formula; symmetry; functional; result
Ti-Rh-Cu-Sn compound TiRhCuSn; F-43m; r²SCAN; formation energy -0.48 eV per atom
Co4CdInGe4 (cobalt cadmium indium germanide); C2/m; r²SCAN; "mean bond length at the Cd site for 6-fold coordination 2.603 angstrom; mean bond length at the In site for 6-fold coordination 2.575 angstrom"